First-principles data

An In atom (bonded to 6 O; 3.16 Å from the defect) at interstitial H (charge -1; as a hydroxyl; nearest metals Ga at 2.3 Å, Ga at 2.5 Å, In at 2.5 Å, In at 3.2 Å and In at 3.2 Å) in amorphous In-Ga-O with In:Ga = 1:1 was studied in LAK on r2SCAN geometries (remark: such values missed their lab check, which had only other elements; a learned potential made the glass; metals trap two of the electrons, and in HSE06 such forms are almost never as stable as charge +1; includes a lasting rearrangement of the glass), where its quadrupole coupling constant C_Q of ¹¹⁵In equals -239 MHz.